First-principles data

Compound & Space group & Theory & Crystallographic density D$_x$ [g/cm³] & E$_{hull}$ (compound itself excluded from the hull) [meV per atom] & Cohesive energy (E$_{coh}$) [eV atom⁻¹] & Total density of states (TDOS) at E$_F$ [per eV per atom] & observed \\
\hline
In & I-43d & r2SCAN+rVV10 & 7.39 & 8 & 2.65 & 0.45 & In (I4/mmm): cohesive energy 2.53 eV per atom (heat of atomization); In (distorted fcc, I4/mmm): density 7.3 g/cm³ \\